With harmonic transition-state theory on RPBE//rev-vdW-DF2, we obtain for the elementary step SiHCH2CHCH2* → CH2CHCH2* + SiH* on CoSi2(110) with mixed Co/Si termination (remark: the surface itself rearranges) a log10 of the forward rate constant in s⁻¹ (200 °C) of 4.3, a log10 of the forward rate constant in s⁻¹ (300 °C) of 6.2 and a log10 of the forward rate constant in s⁻¹ (400 °C) of 7.5.
Calculations on a Ga atom (bonded to 4 O; 3.30 Å from the defect) at an O vacancy (charge 0; the missing O was bonded to 1 Ga and 3 Zn; nearest metals Zn at 1.7 Å, Zn at 1.8 Å, Zn at 1.9 Å, Ga at 3.0 Å and Zn at 3.2 Å) in a-Ga-Zn-O (cation ratio Ga:Zn = 1:2) with LAK on r2SCAN geometries (remark: such values missed their lab check; a learned potential made the glass; includes a lasting rearrangement of the glass) yield a quadrupole coupling C_Q of ⁷¹Ga of -9.7 MHz.
Calculations on amorphous Ru54Si36N10 (melt-quenched) with PBEsol (remark: a learned potential made the glass) yield a density of states at the Fermi level of 0.61 states/(eV atom).
Calculations on a Ni interstitial in monoclinic HfO2 (space group P21/c) (most stable configuration of each charge state) with r²SCAN (remark: not checked against measurements) yield a relaxation volume (charge +1, Fermi level at the valence band top) of 6.4 Å³ and a relaxation volume (charge +1, Fermi level at the conduction band bottom) of 7.3 Å³.
Calculations on an O atom (bonded to 2 In and 1 Ga; 2.77 Å from the defect) at an O vacancy holding two H (charge 0; as two H on metals; the missing O was bonded to 2 In and 1 Ga; nearest metals In at 1.8 Å, Ga at 2.0 Å, In at 2.9 Å, Zn at 3.1 Å and In at 3.3 Å) in amorphous 3:1:1 indium-gallium-zinc oxide with LAK on r2SCAN geometries (remark: such values missed their lab check; a learned potential made the glass; includes a lasting rearrangement of the glass) yield a quadrupole coupling C_Q of ¹⁷O of 5.70 MHz.
Calculations on an O atom (bonded to 2 In and 2 Ga; 2.76 Å from the defect) at an O vacancy with one H 2.8 Å away (charge -1; as H on metal; the missing O was bonded to 3 In; the metals nearest to the vacant site are In at 1.9 Å, In at 2.0 Å, In at 2.5 Å, In at 3.1 Å and In at 3.2 Å) in amorphous In-Ga-Zn oxide (In:Ga:Zn = 4:2:3) with r²SCAN (remark: such values missed their lab check; a learned potential made the glass; metals trap two of the electrons, and in HSE06 such forms are almost never as stable as charge +1) yield a quadrupole coupling C_Q of ¹⁷O of -2.26 MHz and a field-gradient asymmetry η of 0.61.
Calculations on Ta-site Pt in amorphous Ta50C25N25 (site average) with RPBE on r2SCAN geometries (remark: not checked against measurements; a learned potential made the glass) yield a substitution energy (against bulk Pt and bulk Ta) of 1.47 eV.
With rev-vdW-DF2, we obtain for the band of the antisymmetric Al-O stretch of OH bonded to three Al (7 modes per cell) on chlorinated α-Al2O3(0001), with 5.1 terminal Cl and 5.1 bridging OH per nm² (supercell cross-section 1.4 nm²) a mean length of the stretching bonds of 1.850 Å.
With rev-vdW-DF2, we obtain for the dissociation of adsorbed Ti(N(CH3)2)4 into adsorbed Ti(N(CH3)2)3 and adsorbed N(CH3)2 on Ti5Si3(0001) with Si/Ti termination (remark: this method missed its lab check; the program warned about an electronic state) an activation barrier from the adsorbed reactant of 0.66 eV and an energy of the transition state relative to the gas-phase reactant of -2.63 eV.
Calculations on the aqueous cleavage of the Si-N bond of Si(NH2)3-NH2 (a cluster model of silicon nitride) by H3PO4 (no further explicit waters, etchant at 1 mol/L, associative path) with ωB97M-V/SMD//B3LYP-D4 (remark: this method missed its lab check; ωB97M-V's Si-N barriers are far below those from measured etch rates) yield a Gibbs energy barrier at 25 °C (largest rise from the reactants or any minimum reached first) of 33.2 kJ/mol and a log10 of the Eyring rate per bond in s⁻¹ (25 °C, 1 mol/L of etchant) of 7.0.
Calculations on an O atom (bonded to 1 Ga and 2 Zn at 1.82 to 1.89 Å) (the lower in coupling of 2 such) in amorphous 1:1:2 indium-gallium-zinc oxide (defect-free quenched configuration #7) with HSE06 on r2SCAN geometries (remark: such values missed their lab check; a learned potential made the glass) yield a quadrupole coupling C_Q of ¹⁷O of 4.02 MHz.
With PBEsol on r2SCAN geometries, we obtain for Zn migration by the vacancy mechanism in TiSi2 (space group Cmcm) (on Si's site, paired with a vacancy of Si, axes a < c < b) (remark: the same calculation in r2SCAN missed its lab check) an activation energy of diffusion at a fixed vacancy concentration of 0.82 eV.
Calculations on the gas-phase dissociative ionization e⁻ + As(NHMe)3 → As(NHMe)2 + NHMe⁺ (rearranged) + 2 e⁻ with B2GP-PLYP-D3(BJ)//ωB97X-D3(BJ) (remark: not checked against measurements) yield a thermochemical threshold energy at 0 K of 8.70 eV.
Calculations on an O atom (bonded to 2 In and 1 Ga; 2.86 Å from the defect) at interstitial H (charge +1; as a hydroxyl; nearest metals Ga at 2.4 Å, In at 2.6 Å, Ga at 2.8 Å, Ga at 2.9 Å and In at 3.0 Å) in a-In-Ga-O (cation ratio In:Ga = 2:1) with r²SCAN (remark: not checked against measurements; a learned potential made the glass; without the cell's charged background, about 0.2 eV higher per unit of positive charge; with the core hole its sign may differ) yield an initial-state O 1s binding-energy shift (relative to its element's mean in the defect-free film) of -0.47 eV and an initial-state O 1s binding-energy shift (relative to the same atom without the defect) of -0.04 eV.
Calculations on a H interstitial neighboring an As substitutional on N in wurtzite GaN (space group P63mc) (charge 0, spin 1/2, about Cs symmetry, nucleus: Ga with 1 H at 1.82 Å and 3 N at 1.96 to 1.97 Å, with the most spin) with r2SCAN on HSE06 geometries (remark: this charge is never the stable one) yield a quadrupole coupling eQVzz/h of ⁶⁹Ga of 16.3 MHz and a net spin on the atom (in its Voronoi cell) of 0.232 electrons.
Calculations on the band of the O-H stretch of weakly hydrogen-bonded OH bonded to Si (the 3rd highest in wavenumber of 3 such; one mode per cell) at the reacting site after the step O-H* + HfI4 → O-HfI3* + HI on α-cristobalite SiO2(101) with a single-silanol density of 4.9 nm⁻² (supercell cross-section 1.6 nm²) with PBEsol (remark: such values missed their lab check in r2SCAN+rVV10; the product may have lower forms) yield a harmonic wavenumber of 3420 cm-1.